[SevenNet-l3i5 (machine-learned potential)] HfFeRhAl (F-43m): longitudinal wave velocity of the polycrystalline aggregate = 5.218 km/s, transverse wave speed c_T in a polycrystalline solid = 2.310 km/s, Debye temperature from elastic wave velocities = 317.6 K
[PBEsol] CsInBr₃ (No. 148), (101̄0) facet, 7.0 Å thick layer: E_vac − E_CBM = 3.71 eV
[PBEsol] Co₃Ag₃Cu (No. 160), silver-site gold (Au_{Ag}) (site 2 of 3), 8.33% Au-doped: near-Fermi-level density of states (DOS, window half-width ≈ 0.4 eV) = 0.798 states/eV per atom, degree of spin polarisation around E_F = -59.82 %, net spin magnetisation per cell = 20.15 μ_B, largest on-site spin moment = 1.751 μ_B
[MACE-MPA-0 (machine-learned potential)] CuHfNS (R-3m), As substituting for S, 1 in 8: ΔE_sub = 1.16 eV
[PBEsol] Pd3Te4 (C2/m), I substituting for Te (4-fold site), 1 in 16: near-Fermi-level density of states (DOS, window half-width ≈ 0.4 eV) = 0.511 states/eV per atom
[PBEsol] CuIrS2 (P21/m), neutral Ir-on-S antisite (site 2 of 2), 32-atom cell, from the pure elements: E_f = 4.07 eV
[HSE06] LiBaP (No. 194), (112̄0) facet, 9.0 Å thick layer: E_vac − E_CBM = 1.79 eV
[vdW-DF3-opt1] KHI2 (I4/mcm), (100) surface, 11.8 Å film: ionization energy = 6.28 eV